First-principles data

formula & symmetry & theory & result \\
\hline
orthorhombic intermetallic YNiGa$_2$ & No. 63 & DFT-r2SCAN & field gradient Vzz (Y) -5.20 ×10²¹ V/m²; field gradient's asymmetry (Y) 0.92; field gradient Vzz (Ni) 3.26 ×10²¹ V/m²; field gradient's asymmetry (Ni) 0.67; quadrupole coupling size (Ni) 12.8 MHz; highest NQR line (Ni) 6.85 MHz \\
tetragonal intermetallic YZr$_2$Ni$_9$ & No. 123 & DFT-r2SCAN & field gradient Vzz (Y) -0.97 ×10²¹ V/m²; field gradient's asymmetry (Y) 0.00; field gradient Vzz (Zr) 0.12 ×10²¹ V/m²; field gradient's asymmetry (Zr) 0.00; quadrupole coupling size (Zr) 0.515 MHz; highest NQR line (Zr) 0.155 MHz \\